Computed values

formula  case  theory  remark  electron affinity (EA) [eV]
Ge2 S5 Sb1 Sc1  2D sheet, biaxially strained in plane by +0.5%  PBE  doubtful  5.6
thallium gallium ditelluride  2D sheet  PBEsol  doubtful  4.1
diarsenic triselenide  2D sheet  revPBE+D3  -  4.4
Mo1 Se1 Te1  2D sheet  LDA  -  4.1
ordered Sb₂S₀.₅Se₂.₅  2D sheet  PBEsol  -  4.9
Se1 Te1 W1  2D sheet  HSE06  doubtful  3.8
Ga1 Sb1 Se3  2D sheet  HSE06  doubtful  4.3
Bi2 O1 S2  2D sheet  PBE+D3(BJ)  -  4.2
Ga5 In1 Te6  2D sheet, biaxially strained in plane by -2.4%  r²SCAN+D3(BJ)  -  3.4
ordered In₀.₅Ga₀.₅Te  2D sheet  PBE  doubtful  4.2
SnCl2  sheet  PBEsol  -  4.4
ordered W₀.₅Mo₀.₅S₂  2D sheet  PBE  -  4.0
S1 Se1 W1  2D sheet  HSE03  -  3.5
ordered Mg₀.₅Cd₀.₅Cl₂  2D sheet, biaxially strained in plane by +1.5%  PBEsol  -  3.7
InTe  sheet, +0.5% biaxial strain in its plane  PBE  -  4.1
Ge1 Sb2 Se4  2D sheet, +1% in-plane uniaxial strain perpendicular to the shortest lattice vector  r²SCAN  doubtful  4.7
Cd1 Mo1 O6 Te1  2D sheet  r²SCAN  -  4.7
Pt2 Se6 Sn1  2D sheet  r²SCAN  -  4.5
zinc aluminum selenide  2D sheet  revPBE  -  3.7
silicon(IV) selenide  2D sheet  r²SCAN  -  5.2
W2S3Se  sheet, +1.5% uniaxial strain along a shortest lattice vector, other dimensions held  PBE0@PBE  doubtful  2.9
Au1 H1 O2  2D sheet, uniaxial strain of -1.5% parallel to the shortest primitive vector  r²SCAN  doubtful  5.0
molybdenum(IV) telluride  2D sheet, ΔL/L0 = +4.5% along the in-plane direction orthogonal to a shortest lattice vector, other dimensions clamped  LDA  -  4.2
lead(II) selenite  2D sheet  PBEsol  -  2.2
Ge1 Mg1 O4 Sn2  2D sheet, uniaxial strain of +1.6% parallel to the shortest primitive vector, no Poisson relaxation  PBEsol  doubtful  2.2
Pt1 S1 Se3 Zr1  2D sheet  PBE  doubtful  4.8
moly disulfide  2D sheet, ΔL/L0 = +1.5% along the in-plane direction orthogonal to a shortest lattice vector, other dimensions clamped  HSE06  -  4.4
S5 Se1 W3  2D sheet, uniaxial strain of +0.75% parallel to the shortest primitive vector  PBE  doubtful  3.8
gallium monosulfide  2D sheet, lattice fixed to that of GaSe  PBE  -  4.7
Cl1 I1 Ni1  2D sheet, biaxially strained in plane by -0.5%  LDA+U  doubtful  5.5
In2 S3 Sb2 Te3  2D sheet  PBE  doubtful  4.5
germanium(II) selenide  2D sheet, biaxially strained in plane by -1.5%  PBEsol  -  3.4